Calculated properties

| formula | space group | case | method | surface energy σ [J/m^2] |
|---|---|---|---|---|
| BeAg₂SnSe₄ | I-4, #82 | (100) face, 5.9 Å slab | DFT (PBEsol) | 0.5 |